HSE predicts that an In atom (bonded to 4 O at 2.16 to 2.34 Å and 1 Ga at 2.77 Å; 1.9 Å from the defect's centre; 6.3 Å into the amorphous InGaZnO4 from the other interface) at an O vacancy (charge 0; 6.3 Å into the amorphous InGaZnO4 from the interface) in a stack of non-crystalline HfO$_{2}$ layer over a non-crystalline InGaZnO$_{4}$ underlayer (remark: one small model of the interface; includes a wider rearrangement of the stack) has an intrinsic-atomic-orbital (IAO) charge of In (ground state) of 0.84 e.